DFT results

Within r2SCAN+U, NpK2I2Cl4 (space group I4/mmm) is found to have a principal EFG component Vzz at the K site of 0.67 ×10²¹ V/m², an asymmetry parameter η of the K EFG tensor of 0.00, an unsigned quadrupole coupling constant (QCC) of K of 0.971 MHz, a highest-frequency K NQR line of 0.485 MHz, a principal EFG component Vzz at the I site of 10.1 ×10²¹ V/m² and an asymmetry parameter η of the I EFG tensor of 0.00.